First-principles data

Within r²SCAN, a Pd substitutional on Mg (Pd_Mg) in MgO (charge +2) (remark: such values missed their lab check, which had only other elements; the frozen core may make Mg's shifts 10 to 20% too large) is found to have an initial-state Mg 2p core-level binding-energy shift relative to the perfect crystal, averaged over 9 atoms 3.0 Å from the defect center of 0.82 eV.